Calculated properties

Compound; Symmetry; System; Theory; γ_surf [J/m²]
Ti2Al; P63/mmc; (10-10) face, 7.8 Å film; r2SCAN; 2.41
Hf2MoSi2; P4/mbm; (101) face, 11.4 Å film; r2SCAN; 2.61